Task: estimate the PBE result for N2TaV (Cm) (remark: doubtful).
Answer: D(E) averaged from about 0.4 eV below to about 0.4 eV above E_F 0.247 states/eV per atom

Task: estimate the PBE result for K at the La position (8-fold site) in La5Pb3 (P63/mcm) (1 out of 20).
Answer: D(E) averaged from about 0.4 eV below to about 0.4 eV above E_F 1.015 states/eV per atom

Q: What does PBE give for WGe2 (I4/mmm)?
A: The D(E) averaged from about 0.4 eV below to about 0.4 eV above E_F is 0.262 states/eV per atom.

Q: What does TPSS give for AlSi3Ti4 (I4/mmm)?
A: The D(E) averaged from about 0.4 eV below to about 0.4 eV above E_F is 0.614 states/eV per atom.

Task: estimate the revTPSS result for ullmannite-type PdSbSe.
Answer: D(E) averaged from about 0.4 eV below to about 0.4 eV above E_F 0.411 states/eV per atom

Task: estimate the PBEsol result for a neutral Nb antisite on the Ta site in NNbTa (P3m1) (27-atom host supercell).
Answer: D(E) averaged from about 0.4 eV below to about 0.4 eV above E_F 0.430 states/eV per atom

Task: estimate the PBEsol result for B6Mg3Ni19Pt (Imm2) (remark: doubtful).
Answer: D(E) averaged from about 0.4 eV below to about 0.4 eV above E_F 0.726 states/eV per atom

Q: What does r²SCAN give for a neutral Nb antisite on the Al site in 211 MAX phase AlCNb2 (32-atom host supercell)?
A: The D(E) averaged from about 0.4 eV below to about 0.4 eV above E_F is 0.391 states/eV per atom.

Q: What does PBEsol give for Ga at the Ru position in O6RuSnSr2 (I4/m) (1 out of 4) (remark: doubtful)?
A: The D(E) averaged from about 0.4 eV below to about 0.4 eV above E_F is 0.236 states/eV per atom and the spin polarisation of the electronic states near the Fermi level is -81.78 %.

Task: estimate the PBE result for a neutral Si-site vacancy (site 8 of 8) in C3GeSi8 (P3m1) (36-atom host supercell).
Answer: D(E) averaged from about 0.4 eV below to about 0.4 eV above E_F 0.195 states/eV per atom

Q: What does WC give for C3N3Ta2W4 (Cm)?
A: The D(E) averaged from about 0.4 eV below to about 0.4 eV above E_F is 0.179 states/eV per atom.

Task: estimate the PBE+D3(BJ) result for As at the Ge position (site 1 of 2) in CGeSi2 (Cm) (25% As-doped).
Answer: D(E) averaged from about 0.4 eV below to about 0.4 eV above E_F 0.147 states/eV per atom